a-InZnO (In:Zn = 1:5), Zn atom (bonded to 4 O; 3.29 Å from the defect) at an O vacancy with one H 4.0 Å away (charge -1; as H on metal; the missing O was bonded to 4 Zn; the metals nearest to the vacant site are In at 1.9 Å, Zn at 2.0 Å, Zn at 2.0 Å, Zn at 2.0 Å and In at 3.2 Å)
functional: r2SCAN
remark: such values missed their lab check; a learned potential made the glass; it may ionize in a larger cell; metals trap two of the electrons, and in HSE06 such forms are almost never as stable as charge +1; the sign means little, as η is near 1
quadrupole coupling C_Q of ⁶⁷Zn: 15.6 MHz
field-gradient asymmetry η: 0.96

a-GaZnO (Ga:Zn = 1:2), Zn atom (bonded to 4 O; 3.58 Å from the defect) at interstitial H (charge -1; as H on metal; nearest metals Zn at 1.6 Å, Ga at 2.9 Å, Zn at 3.0 Å, Zn at 3.2 Å and Ga at 3.4 Å)
functional: r2SCAN
remark: such values missed their lab check; a learned potential made the glass; usually not the lowest form at this charge
quadrupole coupling C_Q of ⁶⁷Zn: -21.7 MHz
field-gradient asymmetry η: 0.45

amorphous Ga-Zn oxide (Ga:Zn = 1:1), Zn atom (bonded to 4 O at 1.88 to 2.07 Å), defect-free, quenched sample 3
functional: r2SCAN with semicore states
remark: such values missed their lab check; a learned potential made the glass
quadrupole coupling C_Q of ⁶⁷Zn: 24.4 MHz

a-GaZnO (Ga:Zn = 1:5), Zn atom (bonded to 4 O; 2.95 Å from the defect) at interstitial H (charge +1; as a hydroxyl; nearest metals Zn at 2.5 Å, Zn at 2.5 Å, Zn at 2.6 Å, Zn at 2.8 Å and Zn at 2.9 Å)
functional: HSE06 on r2SCAN geometries
remark: such values missed their lab check; a learned potential made the glass; includes a lasting rearrangement of the glass
quadrupole coupling C_Q of ⁶⁷Zn: 33.1 MHz